Ti6In2O (P-3m1), started as C2/m by DFT-r2SCAN -> mass density 6.076 g/cm^3, mean nearest-neighbor separation 2.299 Å, lattice parameter a 5.922 Å, c 4.795 Å, minimum distance from In to any other atom 2.935 Å
Pt5Ba6O15 (R32) by DFT-r2SCAN -> mass density 8.297 g/cm^3, mean nearest-neighbor separation 2.172 Å, lattice parameter a 9.905 Å, c 14.41 Å, mean bond length between the Pt site and its 6 nearest neighbours 2.101 Å
CuO2 (R-3m) by r2SCAN+D3(BJ) -> mass density 5.466 g/cm^3, mean nearest-neighbor separation 1.919 Å, lattice parameter a 2.903 Å, c 11.93 Å, minimum distance from Cu to any other atom 1.919 Å
Ag2CdGeSeTe3 (Aem2), Cm order with 42% unlike pairs by DFT-r2SCAN -> mass density 5.830 g/cm^3, mean nearest-neighbor separation 2.600 Å, lattice parameter a 8.796 Å, unit-cell parameter b 8.908 Å, c 12.54 Å
ordered SrZr0.5Hf0.5O3 (Fm-3m) by DFT-r2SCAN -> mass density 6.363 g/cm^3, mean nearest-neighbor separation 2.233 Å, lattice parameter a 8.265 Å, mean bond length between the Hf site and its 6 nearest neighbours 2.059 Å
Zr3As4 (I-43d) by DFT-PBEsol -> mass density 7.237 g/cm^3, mean nearest-neighbor separation 2.766 Å, lattice parameter a 8.073 Å, mean bond length between the Zr site and its 8 nearest neighbours 2.795 Å
ordered Sb2S0.5Se2.5 (C2/m) by DFT-r2SCAN -> mass density 5.208 g/cm^3, mean nearest-neighbor separation 2.650 Å, lattice parameter a 18.43 Å, unit-cell parameter b 4.053 Å, c 7.946 Å, conventional-cell β 100.9 °
Co3Ge (Pm-3m) by DFT-PBEsol -> mass density 9.533 g/cm^3, mean nearest-neighbor separation 2.486 Å, lattice parameter a 3.516 Å, mean bond length between the Co site and its 12 nearest neighbours 2.486 Å
SnHfTe4 (C2/m) by r2SCAN+D3(BJ) -> mass density 6.886 g/cm^3, mean nearest-neighbor separation 2.892 Å, lattice parameter a 13.68 Å, unit-cell parameter b 3.957 Å, c 7.274 Å, conventional-cell β 98.42 °
PdCaSi3 (Cmmm) by DFT-r2SCAN -> mass density 4.182 g/cm^3, mean nearest-neighbor separation 2.502 Å, lattice parameter a 3.978 Å, unit-cell parameter b 22.18 Å, c 4.155 Å, mean bond length between the Pd site and its 5 nearest neighbours 2.413 Å
MgSr2BaP2O (I4mm) by DFT-HSE06 -> mass density 3.856 g/cm^3, mean nearest-neighbor separation 2.479 Å, lattice parameter a 4.867 Å, c 15.08 Å, avg. 1NN shell distance (P site) 3.357 Å
WO3 (R-3c) by DFT-r2SCAN -> mass density 7.322 g/cm^3, mean nearest-neighbor separation 1.906 Å, lattice parameter a 5.254 Å, c 13.19 Å, mean bond length between the W site and its 6 nearest neighbours 1.906 Å; vs lab value: WO3 (P21/c): density = 7.3 g/cm³
Cr3W6Re2 (C2/m) by DFT-r2SCAN -> mass density 16.84 g/cm^3, mean nearest-neighbor separation 2.634 Å, lattice parameter a 27.68 Å, unit-cell parameter b 4.338 Å, c 2.685 Å, conventional-cell β 93.82 °
ordered Ga0.5In0.5P0.5As0.5 (I-4m2) by DFT-HSE06 -> mass density 4.960 g/cm^3, mean nearest-neighbor separation 2.470 Å, lattice parameter a 8.192 Å, c 11.59 Å
Sr2SiO4 (I4/mmm) by DFT-PBEsol -> mass density 5.317 g/cm^3, mean nearest-neighbor separation 2.024 Å, lattice parameter a 3.700 Å, c 12.20 Å, mean bond length between the Sr site and its 9 nearest neighbours 2.581 Å; vs lab value: Sr2SiO4 (phase not stated): density = 4.5 g/cm³
SnNiPt2 (P4/mmm) by DFT-PBEsol -> mass density 15.76 g/cm^3, mean nearest-neighbor separation 2.763 Å, lattice parameter a 3.917 Å, c 3.899 Å, mean bond length between the Pt site and its 12 nearest neighbours 2.766 Å